DFT results

compound; system; functional; remark; result
amorphous SiO2 with 4.1 OH per nm²; "band of the Si-O stretch of OH bonded to Si (mixed with the motion of the slab's own bonds; 3 modes per cell) at the reacting site before the step O-H* + SiH3(NiPr2) → O-SiH3* + HNiPr2, 1.5 nm² cell"; r2SCAN+rVV10; "such values missed their lab check in r2SCAN+rVV10; one small patch, and a learned potential made the glass"; "harmonic wave number of the lowest-energy mode in the band 950 1/cm; harmonic frequency ω of the band's highest-frequency mode 979 1/cm; vibrational wavenumber (harmonic, probing field normal to the surface) 973 1/cm; ν̃_harm for in-plane polarised light 957 1/cm"
Si(110) covered with hydrogen except at the reacting site; band of the bend of SiH bonded to three Si (4 modes per cell) at the reacting site after the step SiH2Cl2(g) → SiH2Cl* + Cl* (at two bonded surface atoms (bare Ge and bare Ge)), 1.3 nm² cell; r2SCAN+rVV10; the product may have lower forms; "harmonic wave number of the lowest-energy mode in the band 608 1/cm; harmonic frequency ω of the band's highest-frequency mode 641 1/cm"